Computed values

1. Ti solute at the fcc Rh Σ7 (321)[-111] STGB, substitutional solute on the Rh site, 1.23 atoms nm⁻²: r2SCAN (remark: the solute's site lies off the boundary plane) minimum Ti-Rh distance 2.60 Å, Bader charge of the Ti solute 1.56 e, segregation-induced normal expansion of the grain boundary, relative to the undecorated boundary 0.01 Å